Within SevenNet-0 (machine-learned potential), In2GaAlP4 (Cm) is found to have a volume of 23.6 Å3/atom.
Within DFT (PBE), KAgBrI (R3m) (at a pressure of 1 GPa) is found to have a volume of 32.1 Å3/atom.
Within PBE0@PBE, Ge2SiN4 (P2_1/m) (uniaxial strain ε = +2% along [001]) is found to have a computed band-gap energy of 4.74 eV.
B2NP (P-6m2) was studied in GFN1-xTB (tight binding), where its volume equals 13.0 Å3/atom.
Mg2Cd2Se3Te (P3m1) was studied in SevenNet-0 (machine-learned potential), where its bulk modulus equals 42 GPa.
Within PET-OMat-S (machine-learned potential), Ru2MoSi6 (Immm) is found to have a softest optical mode frequency at q = 0 (negative if unstable) of 100.8 1/cm.
Within DFT (PBE), In2GaAlO6 (R3) ((0001) biaxial strain, ε = +0.8%) is found to have an E(ε) − E(0) of 1.693 meV atom⁻¹ and a mean in-plane stress σ∥ (positive = tensile) of 3.232 GPa.
CoNiGe2 (Pmc21) was studied in WC, where its N(E) within ~0.2 eV of EF equals 0.361 states/eV per atom.